Computed values

- YK3Cl6 (space group R-3): PBEsol0 computed largest spacing between adjacent energy levels near the Fermi level 7.397 eV, computed ε(lowest unoccupied) − ε(highest occupied) 7.397 eV